Q: What does r2SCAN+rVV10 give for the reaction CoCp(CO)2 → Co(C5H5)(CO)* + CO* (dissociative adsorption) on bare Ag(111) surface (surface supercell of 1.15 nm²) (remark: this method missed its lab check on barriers)?
A: The activation barrier (from the adsorbed state) is 0.71 eV, the transition-state energy (relative to the separated reactants) is -0.08 eV, the reverse barrier is 0.12 eV and the overall barrier (largest rise from any state to a later one) is 0.71 eV.

Task: estimate the r2SCAN with half a core hole result for an O atom (neighbours In at 2.02 Å (which has 5 O), In at 2.06 Å (6 O), In at 2.12 Å (6 O)) in amorphous 2:1:1 indium-gallium-zinc oxide (sample 6, generated by quenching, no defect introduced, smeared by 1 eV, energy axis anchored to the peak position measured for ZnO) (remark: not checked against measurements; a learned potential made the glass).
Answer: peak cross-section of the O K-edge absorption (1st of 4 peaks) 0.97 Mb, peak cross-section of the O K-edge absorption (2nd of 4 peaks) 0.81 Mb, peak cross-section of the O K-edge absorption (3rd of 4 peaks) 1.00 Mb and peak cross-section of the O K-edge absorption (4th of 4 peaks) 0.56 Mb

Q: What does LDA on r2SCAN+rVV10 geometries give for a free-standing (100) film of 6 cation layers cut from antipolar orthorhombic (Pbca) Hf0.5Zr0.5O2 (indexed on a 10.0 × 5.2 × 5.1 Å cell, Hf and Zr in alternate planes, with 1 × (O replaced by 2 Cl) on each face per 27 Å² cell) (remark: not checked against measurements)?
A: The surface energy (mean of both faces, relative to the crystal and free HCl and H2O at 0 K) is 0.99 J/m2, the energy relative to the bulk monoclinic (P21/c) phase and free HCl and H2O at 0 K is 299.5 meV per cation, the energy of the crystal that it was cut from relative to the bulk monoclinic (P21/c) phase is 26.8 meV per cation and the magnitude of the difference between its faces' vacuum levels is 0.00 eV.

Q: What does harmonic transition-state theory on r2SCAN+rVV10//rev-vdW-DF2 give for SiH3Cl* → SiH2Cl* + H* over Si-terminated CoSi2(111) in the presence of 6.3 CH2CHCH2 per nm² (A = 1.12 nm²) (remark: the same calculation in rev-vdW-DF2 missed its lab check on clean surfaces' barriers; the barrier may be too high, as the path starts above the reactants' lowest state; the surface itself rearranges; the layer rearranges into a higher form than its reference, and a lower one may exist; the search may have missed a lower arrangement of the layer; a lower path may have been missed; DFT didn't follow the whole path)?
A: The log10 of the reaction probability per collision from the gas (300 °C, if the layer doesn't block it) is -19.0.

Task: estimate the DFT (r2SCAN) result for cleavage along the (111) plane of BAs in F-43m, no. 216 (cleaved between atomic layers 2.07 Å apart, one surface B-terminated and the other As-terminated).
Answer: traction (at a rigid opening of 0.15 Å) 19.0 GPa, traction (at a rigid opening of 0.3 Å) 28.0 GPa, traction (at a rigid opening of 0.45 Å) 31.3 GPa, traction (at a rigid opening of 0.54 Å) 31.8 GPa, traction (at a rigid opening of 0.6 Å) 31.6 GPa and traction (at a rigid opening of 0.8 Å) 29.7 GPa

Task: estimate the r2SCAN+rVV10 result for a C atom (bonded to H, 2 C and O) of intact adsorbed iPrOH on clean Si0.5Ge0.5(100)-p(2×2) with buckled dimers (coverage 0.82 × 10¹⁴ cm⁻²) (remark: one random arrangement of the alloy).
Answer: bond length C-H 1.09 Å, shortest bond length C-C 1.50 Å, longest bond length C-C 1.51 Å, bond length C-O 1.51 Å and height above the adsorbate-free surface's top heavy atom 1.3 Å

Q: What does HSE06 (relaxed in HSE06) give for N on O's site in amorphous In-Zn oxide (In:Zn = 1:2) (mean over sites) (remark: a learned potential made the glass; not checked against measurements, and a related check on crystals missed)?
A: The effective correlation energy U is -0.18 eV.

Q: What does r2SCAN-D4/SMD//B3LYP-D4 give for Si–O scission by HF(aq) in Si(OH)3-OPO(OH)2 (PSG cluster model) (3 additional explicit water molecules, 1 M etchant, associative mechanism) (remark: this method missed its lab check)?
A: The Gibbs energy of the intermediate relative to the separated reactants (adduct, 25 °C) is -30.6 kJ/mol.

Task: estimate the ωB97X-D3(BJ) result for the transition state of the gas-phase ligand exchange Ir(hfac)(CO)2 + SiH3N(CH3)2 → Ir(N(CH3)2)(CO)2 + SiH3OC(CF3)(CHC(CF3)(O)) (singlet path; hfac: hexafluoroacetylacetonate).
Answer: Si-O distance (forming bond) 1.97 Å and Si-O Mayer bond order (forming bond) 0.79

Task: estimate the ωB97M-V/SMD//B3LYP-D4 with no outer waters result for the aqueous conversion of [Ce(C5H7O2)2(H2O)4]⁺ (square antiprismatic, doublet, ligand bound by 4 carbonyl O) to [Ce(C5H7O2)2(H2O)5]⁺ (capped square antiprismatic, doublet, ligand bound by 4 carbonyl O) (balanced by liquid water; ligand, in any protonation state: acetylacetonate) (remark: not checked against measurements).
Answer: standard Gibbs energy change at 25 °C 5.1 kJ/mol

Task: estimate the TASK result for oxygen-vacancy–hydrogen complex near the interface of an amorphous Al2O3 film on amorphous SiO2 (at a depth of 1.7 Å in amorphous SiO2 from interface 1) (remark: one site in one model; a metastable level in HSE06; the same calculation in HSE06 missed its lab check).
Answer: transition level above valence band of amorphous Al2O3 (+1/0) 5.42 eV and transition level above valence band of amorphous Al2O3 (0/-1) 3.73 eV

Q: What does HSE06 ΔSCF on r2SCAN+rVV10 geometries give for a Cl atom (bonded to Cl, and to O and Hf of the surface) of intact adsorbed Cl2 on clean monoclinic HfO2(001) slab (coverage 0.95 × 10¹⁴ cm⁻²) (remark: not checked against measurements; the surface is metastable, as it has a lower form; partly dissociated, with a bond stretched by over 18%; at best metastable, as a reacted form is lower; a bond of the surface opens; less sure, as electrons probably drifted into a level that the hole pulls down)?
A: The core-level Cl 2p3/2 binding-energy shift (relative to Cl bonded to Cl in gaseous Cl2) is -1.06 eV.